Formula  Space group  Case  Theory  net Bader charge on Hf in the ground state [e]  Change in Hf Bader charge relative to the perfect crystal [e]
monoclinic HfO2  P21/c  C on O's site next to Sn on Hf's site, charge -2, on the O site with 4 Hf at 2.14 to 2.25 Å, atom: Hf with 6 O at 2.08 to 2.27 Å and 1 C at 2.18 Å, 2.2 Å from the defect  DFT (r2SCAN)  2.52  -0.13